Li2CuPS4 [I-42m] | HSE06 hybrid DFT | calculated bandgap energy: 3.0 eV